ZrHfO4 (Cmmm, orthorhombic), yttrium substituting for hafnium by DD-RSH-CAM => Y displacement from the ideal lattice site, charge state +1 0.11 Å